- tetragonal Tl2PtCl5Br(100) slab (space group I4mm), 6.9 Å thick film: HISS CBM depth below vacuum 4.63 eV
- rhombohedral Pd6Ag2Cu3 (space group R-3m): PBEsol electronic DOS in a window of about ±0.4 eV centered on the Fermi energy 0.769 states/eV per atom
- tetragonal Ba3NiN2O (space group P4/mmm), S_{N}, 1/8 substitution: r2SCAN a 4.092 angstrom, c 9.276 angstrom, average nearest-neighbor distance at the doped site 2.108 angstrom, ΔV_atom/V_atom 3.484 %
- monoclinic Pb3SnS4(010) slab (space group C2/m), 10.4 Å thick film: HSE06 (remark: doubtful: it includes the strain energy of another functional's geometry) γ_surf 0.44 J m-2